Hf3Pt [Pm-3n] by SOGGA -> D(E) averaged from about 0.2 eV below to about 0.2 eV above E_F 1.091 states/eV per atom
BaPdC2O6 [R-3m] by r2SCAN-L -> D(E) averaged from about 0.2 eV below to about 0.2 eV above E_F 0.251 states/eV per atom
WPd2NiGe2 [P-4m2], external pressure of 12 GPa by DFT (PBEsol) -> D(E) averaged from about 0.2 eV below to about 0.2 eV above E_F 0.992 states/eV per atom
Mn3Fe4Co [P2/m] by r2SCAN meta-GGA (remark: doubtful) -> D(E) averaged from about 0.2 eV below to about 0.2 eV above E_F 0.719 states/eV per atom, spin polarisation near the Fermi level -2.44 %, largest on-site spin moment 2.622 μ_B
In5N3As2 [I4/mmm], external pressure of 6 GPa by OFR2 -> D(E) averaged from about 0.2 eV below to about 0.2 eV above E_F 0.368 states/eV per atom
EuAg2Si2 [I4/mmm] by r2SCAN meta-GGA -> D(E) averaged from about 0.2 eV below to about 0.2 eV above E_F 0.998 states/eV per atom, spin polarisation near the Fermi level 73.72 %, largest on-site spin moment 6.408 μ_B
Ru8Si [I4/mmm] by HSEsol -> D(E) averaged from about 0.2 eV below to about 0.2 eV above E_F 0.605 states/eV per atom
TaP [Cmcm] by SCAN -> D(E) averaged from about 0.2 eV below to about 0.2 eV above E_F 0.404 states/eV per atom, ⟨v_F⟩ 5.487 10⁵ m/s
ZrTi5AlAs2 [Amm2] by DFT (PBEsol) -> D(E) averaged from about 0.2 eV below to about 0.2 eV above E_F 0.450 states/eV per atom
TiAl7 [Fm-3m], under biaxial strain of +1% in the (001) plane by DFT-LDA -> D(E) averaged from about 0.2 eV below to about 0.2 eV above E_F 0.659 states/eV per atom, total energy per atom referenced to zero strain 1.394 meV/atom, average of the two in-plane principal stresses (tension taken as positive) 1.499 GPa
ZnIr2Ge [Fm-3m] by TM -> D(E) averaged from about 0.2 eV below to about 0.2 eV above E_F 0.404 states/eV per atom
Y3SiN [Cmcm], under biaxial strain of -1% in the (001) plane by DFT (PBEsol) -> D(E) averaged from about 0.2 eV below to about 0.2 eV above E_F 0.896 states/eV per atom, total energy per atom referenced to zero strain 2.206 meV/atom, average of the two in-plane principal stresses (tension taken as positive) -1.587 GPa